Calculated properties

hydroxylated ZrO2(-111) in the monoclinic phase, with 4.5 bridging OH/nm², reaction O-H* + MoO2(acac)2 → O-MoO(OH)(acac)2* (MoO2(acac)2 = bis(acetylacetonato)dioxomolybdenum), 1.33 nm² of surface per supercell; HSE06-D3(BJ)//r2SCAN+rVV10 (remark: r2SCAN+rVV10 missed its lab check on barriers; crowded by its periodic images; includes a rearrangement of the surface); reaction barrier from the adsorbed state 1.53 eV
amorphous HfO2 with 6.7 OH per nm², reaction O-H* + HfCl4 → O-HfCl3* + HCl at a full inhibitor layer of isopropanol (bound by iPrOH + OH* → C3H7O* + H2O; 5.0 per nm²), 1.19 nm² cell, gas at 10 Pa; transition-state theory on r2SCAN+rVV10 (remark: not checked against measurements; from a constrained structure, not a true saddle; includes a rearrangement of the surface; one patch of a glass that a learned potential made; other bonds change too; with estimated vibrations); log10(r_net / s⁻¹) per site at 150 °C, competing reactions neglected -22.6; log10(r_net / s⁻¹) per site at 250 °C, competing reactions neglected -18.6; log10(r_net / s⁻¹) per site at 350 °C, competing reactions neglected -15.8
bare copper(111), bis(hexafluoroacetylacetonato)copper adsorbed on a full inhibitor layer of butanethiol (bound by BuSH → C4H9S* + ½ H2; 6.1 per nm²), 1.48 nm² of surface per supercell; transition-state theory on rev-vdW-DF2//r2SCAN+rVV10 (remark: not checked against measurements; with estimated vibrations); Arrhenius desorption activation energy of the intact molecule at 250 °C 0.96 eV; log10 of the rate coefficient for molecular desorption in s⁻¹ at 150 °C 7.3; log10 of the rate coefficient for molecular desorption in s⁻¹ at 250 °C 9.5; log10 of the rate coefficient for molecular desorption in s⁻¹ at 350 °C 11.0
β-Si3N4(0001) with 6.0 OH and 6.0 NH per nm², carrying the product of O-H* + Ru(PhEt)(Et-chd) → O-Ru(PhEt)(Et-chd·H)*, H2 adsorbed, 1.50 nm² of surface per supercell; transition-state theory on HSE06-D3(BJ)//r2SCAN+rVV10 (remark: not checked against measurements; the slab has a lower form); Arrhenius desorption activation energy of the intact molecule at 250 °C 0.01 eV; log10 of the rate coefficient for molecular desorption in s⁻¹ at 150 °C 12.6; log10 of the rate coefficient for molecular desorption in s⁻¹ at 250 °C 12.6; log10 of the rate coefficient for molecular desorption in s⁻¹ at 350 °C 12.6; log10 of the rate coefficient for molecular desorption in s⁻¹ at 450 °C 12.6
amorphous SiO2 with 4.1 OH per nm², reaction O-H* + Ru(EtCp)2 → O-Ru(EtCp)* + EtCpH (Ru(EtCp)2 = bis(ethylcyclopentadienyl)ruthenium) at a full inhibitor layer of (tert-butyl)(dimethylamino)dimethylsilane (bound by SiMe2(tBu)(NMe2) + H* → SiC6H15* + C2H7N; 2.1 per nm²), 1.45 nm² cell, gas at 10 Pa; transition-state theory on HSE06-D3(BJ)//r2SCAN+rVV10 (remark: not checked against measurements; an unconfirmed saddle; one patch of a glass that a learned potential made; the slab has a lower form; with estimated vibrations); Arrhenius activation energy at 250 °C, relative to the adsorbed state 2.73 eV; decadic logarithm of the rate coefficient in s⁻¹ for reaction out of the adsorbed state at 250 °C -15.2; common logarithm of the rate coefficient for the reverse process (per second) at 250 °C 13.0; log10 of the reactive sticking probability at 250 °C -26.0
amorphous WO3 with 4.1 OH per nm² (a model of tungsten's native oxide), carrying the product of O-H* + Mo(cht)(CO)3 → O-Mo(CO)3(cht·H)*, reaction Mo(CO)3(cht·H)* + H2 → MoH(CO)3(cht·H)* + H* (with that H on an atom that held the fragment), 1.46 nm² of surface per supercell; rev-vdW-DF2//r2SCAN+rVV10 (remark: not checked against measurements; a product has no bond to the surface, and might desorb; one patch of a glass that a learned potential made; other bonds change too; the precursor's own reaction is doubtful); reaction energy from the separated reactants to the adsorbed products 0.06 eV
pristine (100) surface of TiN, reaction [C8H17O3P]H* + Ru(EtCp)2 → [C8H17O3P]Ru(EtCp)* + EtCpH (Ru(EtCp)2 = bis(ethylcyclopentadienyl)ruthenium) at a full inhibitor layer of octylphosphonic acid (bound by OctPO3H2 → PC8H18O3* + ½ H2; 5.0 per nm²), less one molecule per cell,, 1.78 nm² of surface per supercell; rev-vdW-DF2//r2SCAN+rVV10 (remark: not checked against measurements; a lower path may exist; from a constrained structure, not a true saddle); transition-state energy referenced to the reactants at infinite separation 7.46 eV
bare W(110), reaction [C4H9S]* + WF6 → F* + [C4H9S]WF5* at a full inhibitor layer of butanethiol (bound by BuSH → C4H9S* + ½ H2; 6.1 per nm²), less one molecule per cell,, 1.48 nm² cell; rev-vdW-DF2//r2SCAN+rVV10 (remark: not checked against measurements; from a constrained structure, not a true saddle; the reference layer relaxed to a lower form); transition-state energy referenced to the reactants at infinite separation -0.74 eV; reaction barrier from the adsorbed state 0.68 eV